| Compound | Symmetry | Case | Method | Remark | Result |
|---|---|---|---|---|---|
| substitutional N at the O site in a-InGaZnO with In:Ga:Zn = 5:1:6 | - | on a threefold-coordinated O site with Zn (1.90, 1.93 Å) and In (2.09 Å) neighbors in the pristine host | HSE06 (relaxed in HSE06) | a learned potential made the glass; not checked against measurements, and a related check on crystals missed; one site in one model | effective electron–electron correlation energy U 0.26 eV |
| wurtzite ZnO | P63mc | As on Zn's site, charge +2, spin 1/2, about C3v symmetry, nucleus: O with 1 As at 1.79 Å and 3 Zn at 2.16 Å, 1.79 Å from the atom with the most spin | r2SCAN on HSE06 geometries | this charge is never the stable one | ¹⁷O nuclear quadrupole coupling e²Qq/h -6.29 MHz; net spin within the atom's Voronoi cell 0.057 electrons |
| PtSi (platinum monosilicide) | Pnma, No. 62 | freestanding 0.9 nm thick membrane with (010) surface orientation, made, number of atomic layers N = 5 | DFT-r2SCAN | - | relaxed interlayer distance between layers 1 and 2 from the top 1.676 Å; relaxed interlayer distance between layers 2 and 3 from the top 1.815 Å; relaxed interlayer distance between layers 3 and 4 from the top 1.815 Å |
| cyclo-CH(CH2CH3)CH2CH2CH2CH2_ads at the Co/Si-terminated CoSi2(110) surface | - | - | RPBE//rev-vdW-DF2 | the same calculation in rev-vdW-DF2 missed its lab check | E_ads (negative if bound) 0.37 eV; formation energy relative to CH4(g) and H2(g) 6.04 eV |